Calculated properties

* Mo2Rb3N5 (space group R-3c), spin polarization neglected: HSE06 formation energy -0.37 eV per atom
* V4Ta2O9 (space group P-3c1): r2SCAN formation energy -2.68 eV per atom
* Zn3Cs2Te4 (space group Ibam): r2SCAN formation energy -0.87 eV per atom
* Sn(BF4)2 (space group C2): HSE06+D3 formation energy -2.82 eV per atom